Simulation summary

Ti2In (P6_3/mmc), (11-20) surface plane, 4.7 Å film
functional: hybrid DFT (HSE06)
DOS within ~0.2 eV of E_F: 1.149 states/eV per atom

Cu3In2 (P-3m1), (0001) surface plane, 10.8 Å film
functional: DFT (r2SCAN)
remark: doubtful
DOS within ~0.2 eV of E_F: 0.432 states/eV per atom

Ca4LaSe5 (I4/mmm)
functional: DFT (r2SCAN)
DOS within ~0.2 eV of E_F: 0.165 states/eV per atom

MoRh4 (I4/m), (110) surface plane, 4.3 Å film
functional: rev-vdW-DF2
DOS within ~0.2 eV of E_F: 1.930 states/eV per atom

Hf4C2AsSe (P-6m2), (11-20) surface plane, 5.1 Å film
functional: DFT (r2SCAN)
DOS within ~0.2 eV of E_F: 0.568 states/eV per atom

Sc4IrNi2 (R-3m), (0001) surface plane, 14.4 Å film
functional: DFT (r2SCAN)
DOS within ~0.2 eV of E_F: 0.469 states/eV per atom

Ca2Pt2In (C2/c), (100) surface plane, 14.5 Å film
functional: hybrid DFT (HSE06)
DOS within ~0.2 eV of E_F: 0.401 states/eV per atom

YPt2Cu2 (I4/mmm), (100) surface plane, 5.6 Å film
functional: hybrid DFT (HSE06)
remark: doubtful
DOS within ~0.2 eV of E_F: 0.213 states/eV per atom

HfWO4, slab model of the (100) surface, about 10 Å thick ({110} on the underlying tetragonal axes), with Se for the outermost O
functional: DFT (LDA)
DOS within ~0.2 eV of E_F: 0.477 states/eV per atom

TiTaW (P3m1)
functional: DFT (PBEsol)
DOS within ~0.2 eV of E_F: 1.127 states/eV per atom
average v_F: 3.325 10⁵ m/s
polycrystalline shear modulus in the Voigt-Reuss-Hill approximation: 73.71 GPa
aggregate Young's modulus Y (VRH): 197.6 GPa
stiffness matrix element C11: 302.2 GPa
stiffness matrix element C12: 178.2 GPa

MnCoS2 (P-4m2), two-dimensional structure, 2 layers
functional: DFT (LDA)
DOS within ~0.2 eV of E_F: 0.669 states/eV per atom

CrIrCo2 (Cmcm), (001) surface plane, 4.0 Å film
functional: hybrid DFT (HSE06)
DOS within ~0.2 eV of E_F: 0.306 states/eV per atom
degree of spin polarisation around E_F: 0.27 %
largest atomic spin magnetic moment: 3.052 μB

MgSc2Br6 (C2/m)
functional: rVV10
DOS within ~0.2 eV of E_F: 0.676 states/eV per atom
polycrystalline shear modulus in the Voigt-Reuss-Hill approximation: 13.23 GPa
aggregate Young's modulus Y (VRH): 33.67 GPa
Voigt-Reuss-Hill Poisson ratio ν_VRH: 0.273

BaPt2Sb2 (C2/m)
functional: DFT (LDA)
DOS within ~0.2 eV of E_F: 0.562 states/eV per atom

Sc2Co2Zn (Immm)
functional: rev-vdW-DF2
DOS within ~0.2 eV of E_F: 0.749 states/eV per atom

Sc2Rh6B (Fm-3m), (111) surface plane, 18.3 Å film
functional: DFT (r2SCAN)
DOS within ~0.2 eV of E_F: 0.768 states/eV per atom

HgSn3SbAs (P2_1/m), (001) surface plane, 8.9 Å film
functional: BEEF-vdW
DOS within ~0.2 eV of E_F: 0.507 states/eV per atom

La4Ir2Rh (C2/m), (110) surface, 12.2 Å film
functional: vdW-DF2
DOS within ~0.2 eV of E_F: 0.709 states/eV per atom

PtAgBi2 (P-3m1), (11-20) surface plane, 8.9 Å film
functional: hybrid DFT (HSE06)
DOS within ~0.2 eV of E_F: 0.358 states/eV per atom

BaPdP (P-6m2), (11-20) surface plane, 6.2 Å film
functional: hybrid DFT (HSE06)
DOS within ~0.2 eV of E_F: 0.434 states/eV per atom

Ca3Ga4Si2 (C2/m), (001) surface plane, 16.5 Å film
functional: DFT (PBEsol)
DOS within ~0.2 eV of E_F: 0.303 states/eV per atom

IrCoGe2 (P4/mmm)
functional: DFT (r2SCAN)
DOS within ~0.2 eV of E_F: 0.526 states/eV per atom
average v_F: 5.364 10⁵ m/s
degree of spin polarisation around E_F: -11.90 %
largest atomic spin magnetic moment: 0.895 μB

RhPdZnAl (P4mm), (110) surface plane, 10.7 Å film
functional: BLYP
DOS within ~0.2 eV of E_F: 0.331 states/eV per atom

ZrAuCu (I4mm), (100) surface plane, 6.8 Å film
functional: DFT (PBEsol)
DOS within ~0.2 eV of E_F: 0.913 states/eV per atom

YPd2Si (P6_3/mmc), (10-10) surface plane, 7.3 Å film
functional: DFT (r2SCAN)
DOS within ~0.2 eV of E_F: 0.722 states/eV per atom

LaY4P5 (Immm)
functional: optB88-vdW
DOS within ~0.2 eV of E_F: 0.102 states/eV per atom

Mg3PdZn, slab model of the (110) surface, about 9 Å thick (on the ordered crystal's own axes), with Al for the outermost Mg
functional: DFT (r2SCAN)
DOS within ~0.2 eV of E_F: 0.326 states/eV per atom

La2Ta2O5Se2 (I4/mmm), (101) surface plane, 12.0 Å film
functional: SOGGA
DOS within ~0.2 eV of E_F: 0.382 states/eV per atom

Ru2CoNiGe4 (Cm)
functional: HSEsol
DOS within ~0.2 eV of E_F: 0.320 states/eV per atom

Ti3Co2Cu, slab model of the (110) surface, about 8 Å thick, with Ir for the outermost Co
functional: DFT (PBEsol)
DOS within ~0.2 eV of E_F: 1.026 states/eV per atom
degree of spin polarisation around E_F: 7.55 %

Ti5Rh4Pt (P4/mmm), (101) surface plane, 8.6 Å film
functional: DFT (r2SCAN)
DOS within ~0.2 eV of E_F: 0.940 states/eV per atom

YCoRuGe2 (I-4m2)
functional: DFT (PBEsol)
DOS within ~0.2 eV of E_F: 0.437 states/eV per atom
polycrystalline shear modulus in the Voigt-Reuss-Hill approximation: 74.37 GPa
aggregate Young's modulus Y (VRH): 190.9 GPa
stiffness matrix element C11: 231.2 GPa
stiffness matrix element C12: 109.6 GPa
stiffness matrix element C13: 101.3 GPa